Calculated properties

formula & space group & system & method & remark & result & measured \\
\hline
TiAgCu4 & F-43m & neutral Ag-on-Cu antisite, 24-atom cell, from the pure elements & PBEsol & - & formation energy 0.77 eV & - \\
orthorhombic tungsten titanium molybdenum sulfide (W$_{2}$TiMoS$_{8}$) & Pmm2, no. 25 & - & LDA & - & calculated bandgap energy 0.00 eV & - \\
trigonal yttrium scandium nitride (YScN$_{2}$) & P$\bar{3}$m1, no. 164 & - & HSE06 & - & calculated largest energy gap near the Fermi level 0.901 eV; calculated electronic gap between occupied and empty levels 0.901 eV & - \\
Lu2W3O12 & C2/c & - & PBEsol & - & photon energy at which the absorption coefficient reaches 10 μm⁻¹ 3.917 eV; 589 nm reflectivity 16.85 %; n(589 nm) 2.392; imaginary part of the refractive index at 589 nm 0.000; n(193 nm) 2.220; imaginary part of the refractive index at 193 nm 1.038 & - \\
RbAlSbH & R3m & (11-20) surface, 8.7 Å film & r2SCAN & - & EA 2.40 eV & - \\
Ti7Co3 & P63mc & neutral H interstitial, 40-atom cell, Ti-rich & HSE06 & doubtful: it includes the strain energy of another functional's geometry & formation energy -0.43 eV & - \\
Ba4Al3InSn4H4 & P3m1 & - & r2SCAN & - & formation energy -0.61 eV per atom & - \\
cubic titanium selenide (Ti$_{3}$Se) & Pm$\bar{3}$n, no. 223 & - & r2SCAN & - & ρ$_{calc}$ 5.882 g cm⁻³; mean nearest-neighbour (NN) spacing 2.578 Å; unit-cell parameter a 5.009 Å; average distance between Se and its 12 nearest neighbours 2.800 Å & - \\
triclinic UBa$_{2}$Na$_{2}$O$_{2}$S$_{4}$ & P$\bar{1}$, no. 2 & cadmium incorporated on the sodium sublattice (Cd$_{Na}$), 25% Cd-doped & HSE06 & doubtful & calculated largest energy gap near the Fermi level 1.920 eV & - \\
orthorhombic silicon monotelluride (SiTe) & Cmc2$_{1}$, no. 36 & - & r2SCAN+D3(BJ) & - & calculated bandgap energy 0.66 eV & SiTe (amorphous): optical gap 1.24 eV (mobility edge to mobility edge transition, pump-probe reflectivity) \\
hexagonal lanthanum yttrium oxide (La$_{3}$YO$_{6}$) & P$\bar{6}$m2, no. 187 & - & LDA & - & calculated largest energy gap near the Fermi level 1.347 eV; calculated electronic gap between occupied and empty levels 1.347 eV & - \\
monoclinic Co-Cu compound Co$_{6}$Cu & C2/m, no. 12 & gallium incorporated on the cobalt sublattice (Ga$_{Co}$) (next to 10 Co and 2 Cu), 1 of 30 replaced & PBEsol & - & unit-cell parameter a 8.186 Å; b-axis length 2.462 Å; c-axis lattice parameter 7.399 Å; ⟨d⟩ from the doped site to its 12 NNs 2.502 Å; ΔV/V (per-atom volumes) 0.549 % & - \\
BaIr4Si4 & I4/m & (001) surface, 6.1 Å film & PBEsol & - & density of states within about 0.2 eV of the Fermi energy 0.642 states/eV per atom & - \\
cubic Ti-Ru-Rh-Zn compound TiRuRhZn(110) surface & F$\bar{4}$3m, no. 216 & 6.4 Å thick film & HSE06 & doubtful: it includes the strain energy of another functional's geometry & E$_{surf}$ 2.23 J/m2 & - \\
rhombohedral sodium scandium indium chloride (NaScIn$_{2}$Cl$_{6}$) & R3, no. 146 & neutral indium self-interstitial (In$_{i}$), 30-atom host supercell, chemical potentials taken from the elemental phases & PBEsol & doubtful & formation energy 1.61 eV & - \\
monoclinic Ca-Pt-In compound Ca$_{8}$PtIn$_{2}$(001) surface & C2/m, no. 12 & 6.7 Å thick film & AM05 & doubtful: it includes the strain energy of another functional's geometry & E$_{surf}$ 0.79 J/m2 & - \\